Calculated properties

When LaPd2Sn2 (P4/nmm) is calculated with r2SCAN, the electric field gradient (EFG) V_zz at lanthanum nuclei is 2.94 ×10²¹ V/m², the asymmetry parameter of the electric field gradient at La is 0.00, the La quadrupolar coupling constant C_Q (absolute value) is 14.6 MHz and the highest NQR transition frequency for La is 3.14 MHz.

We ran r2SCAN on La2NF (R-3m) and found that its electric field gradient (EFG) V_zz at lanthanum nuclei is 2.28 ×10²¹ V/m², its asymmetry parameter of the electric field gradient at La is 0.00, its La quadrupolar coupling constant C_Q (absolute value) is 11.4 MHz, its highest NQR transition frequency for La is 2.43 MHz, its electric field gradient (EFG) V_zz at nitrogen nuclei is 0.37 ×10²¹ V/m² and its asymmetry parameter of the electric field gradient at N is 0.00.

We ran r2SCAN on Ca₃Co₄Sn₄ (No. 217) and found that its electric field gradient (EFG) V_zz at calcium nuclei is -4.50 ×10²¹ V/m², its asymmetry parameter of the electric field gradient at Ca is 0.00, its Ca quadrupolar coupling constant C_Q (absolute value) is 4.44 MHz, its highest NQR transition frequency for Ca is 0.951 MHz, its electric field gradient (EFG) V_zz at cobalt nuclei is -0.70 ×10²¹ V/m² and its asymmetry parameter of the electric field gradient at Co is 0.00.

We ran r2SCAN on ScAlO₃ (No. 11) and found that its electric field gradient (EFG) V_zz at scandium nuclei is -2.65 ×10²¹ V/m², its asymmetry parameter of the electric field gradient at Sc is 0.91, its Sc quadrupolar coupling constant C_Q (absolute value) is 14.1 MHz, its highest NQR transition frequency for Sc is 2.75 MHz, its electric field gradient (EFG) V_zz at aluminum nuclei is -1.01 ×10²¹ V/m² and its asymmetry parameter of the electric field gradient at Al is 0.35.

We ran r2SCAN on MgCu₅Ga₂ (No. 123) and found that its electric field gradient (EFG) V_zz at magnesium nuclei is -0.26 ×10²¹ V/m², its asymmetry parameter of the electric field gradient at Mg is 0.00, its Mg quadrupolar coupling constant C_Q (absolute value) is 1.23 MHz and its highest NQR transition frequency for Mg is 0.370 MHz.

When UCo (No. 199) is calculated with r2SCAN, the electric field gradient (EFG) V_zz at cobalt nuclei is 1.74 ×10²¹ V/m², the asymmetry parameter of the electric field gradient at Co is 0.00, the Co quadrupolar coupling constant C_Q (absolute value) is 17.7 MHz and the highest NQR transition frequency for Co is 3.79 MHz.

When YMg₂Sb₂ (No. 164) is calculated with r2SCAN+rVV10, the electric field gradient (EFG) V_zz at antimony nuclei is -0.87 ×10²¹ V/m², the asymmetry parameter of the electric field gradient at Sb is 0.00, the Sb quadrupolar coupling constant C_Q (absolute value) is 11.4 MHz and the highest NQR transition frequency for Sb is 3.42 MHz.

When CsMnP₆O₁₈ (No. 2) is calculated with r2SCAN+U, the electric field gradient (EFG) V_zz at cesium nuclei is -8.39 ×10²¹ V/m², the asymmetry parameter of the electric field gradient at Cs is 0.83, the Cs quadrupolar coupling constant C_Q (absolute value) is 0.696 MHz, the highest NQR transition frequency for Cs is 0.138 MHz, the electric field gradient (EFG) V_zz at manganese nuclei is -2.93 ×10²¹ V/m² and the asymmetry parameter of the electric field gradient at Mn is 0.38.